## Al$_{3}$As$_{2}$Sb in I-4m2, tetragonal, -4.5% (001) biaxial strain, out-of-plane dimension fixed
GGA-PBEsol results
strain energy: 51.29 meV/atom
⟨σ$_{∥}$⟩ (tension positive): -8.048 GPa

## Te$_{2}$Se in R3m, rhombohedral, (0001) biaxial strain, ε = -3%
r2SCAN+D3(BJ) results
strain energy: 14.99 meV/atom
⟨σ$_{∥}$⟩ (tension positive): -2.711 GPa

## Ag$_{2}$HgGeTe$_{4}$ in I-4, tetragonal, +1.5% (001) biaxial strain, out-of-plane dimension fixed
GGA-PBEsol results
strain energy: 4.172 meV/atom
⟨σ$_{∥}$⟩ (tension positive): 1.379 GPa

## MgGa$_{2}$Se$_{2}$Te$_{2}$ in C2, monoclinic, (100) biaxial strain, ε = +1%
BEEF-vdW results
strain energy: 0.741 meV/atom
⟨σ$_{∥}$⟩ (tension positive): 0.429 GPa

## RbScTe2 in R-3m, +1% uniaxial strain along [1-100]
GGA-PBEsol results
strain energy: 0.446 meV/atom
stress along the uniaxial loading direction (positive for tension): 0.437 GPa

## Mo$_{2}$IrRh in P4/mmm, tetragonal, (001) biaxial strain, ε = +2.4%
MACE-MPA-0 (machine-learned potential) results
strain energy: 27.94 meV/atom
⟨σ$_{∥}$⟩ (tension positive): 11.96 GPa

## Ge4RuP4 in P1, -1.5% biaxial strain in the (001) plane
GGA-PBEsol results
strain energy: 5.676 meV/atom
⟨σ$_{∥}$⟩ (tension positive): -3.443 GPa

## HfZrS2Se2 in Cm, +3% uniaxial strain along [010]
rVV10 results
strain energy: 7.298 meV/atom
stress along the uniaxial loading direction (positive for tension): 3.135 GPa